{"formula": "InTiAs2", "sg": "P3m1", "case": "(11-20) surface, 8.4 Å film", "xc": "DFT-PBE", "calculated energy band gap [eV]": 0.00}
{"formula": "CsK4", "sg": "C2/m", "case": "(010) surface, 14.7 Å film", "xc": "WC", "calculated energy band gap [eV]": 0.00}